Computed values

Mg2Hg2RuO6 in C2/m by r2SCAN → electron effective mass at 3° from the c axis 1.1 m_e, electron m* (∥ b) 1.7 m_e, me* (3° from a*) 4.6 m_e
CeGd3S6 in P21/m by r2SCAN → magnetic moment per atom 0.0 μB/atom
Y3Pd2Zn3 in P-62m by r2SCAN → σ_abs/V for a small spherical nanoparticle in water at λ = 400–700 nm 23 μm²/μm³, σ_abs/V for a small spherical nanoparticle in water at λ = 700–1350 nm 4.7 μm²/μm³
C7H4N2O2 in P212121 by r2SCAN+rVV10 shifted to the HSE06 gap → photon energy hν at the 1 per micron onset of direct absorption 3.74 eV, computed offset of the absorption onset above the band gap 0.00 eV, photon energy hν at the 10 per micron onset of direct absorption 3.75 eV, α at 589 nm (direct transitions only) 0.00 per μm, ideal solar conversion efficiency of a 0.5 micron thick PV cell without phonon-assisted absorption 0.4 %
LaPd2Cu3 in Cmmm by r2SCAN → magnitude of the Pd quadrupole coupling constant 188 MHz, highest zero-field quadrupole resonance frequency of the Pd nuclei 52.2 MHz
LaAgSi2 in P21/m by r2SCAN → La 5d projected DOS at the Fermi level (states/eV per La atom) 0.51, La 4f projected DOS at the Fermi level (states/eV per La atom) 0.11, Ag 4d projected DOS at the Fermi level (states/eV per Ag atom) 0.049, Si 3p projected DOS at the Fermi level (states/eV per Si atom) 0.20
WMoSi4 in P4/mmm by r2SCAN → volume 13 Å³ per atom
YMnGeO5 in P-1 by r2SCAN+U shifted to the HSE06 gap → n∞ 1.96, ε∞ 3.85, index of refraction at 589 nm 2.01, long-wavelength Δn 0.152, birefringence Δn at 589 nm 0.181, Abbe number Vd 26
PuNi3-type YIr3 by r2SCAN → 4d-projected electron count per Y site in the occupied bands 2.1, centroid of the occupied Y 4d PDOS (EF = 0) -2.84 eV, 5d-projected electron count per Ir site in the occupied bands 7.9, centroid of the occupied Ir 5d PDOS (EF = 0) -3.16 eV
C10H12Br10S8 in P-1 by r2SCAN+rVV10 → density of states effective mass for electrons 6.5 m_e, effective DOS Nc (T = 300 K) 4.2e+20 per cm³, energy offset of the second conduction band from the first 0.21 eV, effective mass of holes 2.1 m_e, DOS effective mass m*_DOS (holes) 2.1 m_e, hole effective density of states (Nv) at 300 K 7.8e+19 per cm³
Ti2FeRh in P4/mmm by r2SCAN → ε″ (interband, 3 eV) 21, ε″ (interband, 5 eV) 11
CaScIn4O8 in R3m by r2SCAN → σ_abs/V for a small spherical nanoparticle in water at λ = 400–700 nm 5.1 μm²/μm³, σ_abs/V for a small spherical nanoparticle in water at λ = 700–1350 nm 11 μm²/μm³